Calculated properties

Within ωB97M-V without VV10//ωB97X-D3(BJ), gaseous SnCl4(NCMe) (name: (acetonitrile)tetrachlorotin) (remark: not checked against measurements) is found to have an orientationally averaged static electronic polarizability of 18.5 Å3. Within PBE0-D3(BJ) on r²SCAN+rVV10 geometries, the reaction Si-C + HCl → Si-Cl + H-C of one molecule with one Si-C bond in organosilicate glass (SiCOH) with CH2 as a quarter of its bridges (modelled as Si32C16O48H32) (at one 1.86 Å bond picked as typical, with the attacked Si bonded to 2 O and 2 C, and the leaving C to 2 H and 2 Si at angles of 107°, 110° and 115° to the bond) (remark: the glass is a bond-switching model) is found to have a calculated supercell bandgap at the Γ point prior to insertion of the molecule of 7.13 eV, a calculated supercell band gap at Γ with the unreacted molecule nearby of 7.16 eV, a calculated gamma-point energy gap of the simulation cell at the TS geometry of 6.18 eV and a calculated Γ-point band gap of the product supercell of 7.18 eV.